Calculated properties

Compound, Symmetry, Theory, Result
Pt5SiSb, "P4/mmm, no. 123", r²SCAN, average Bader volume per Pt atom 18.0 Å3; average Bader volume per Si atom 7.1 Å3; average Bader volume per Sb atom 15.6 Å3
Mn4Pd7Au, P-1, r²SCAN, total magnetic moment per atom 0.0 μB/atom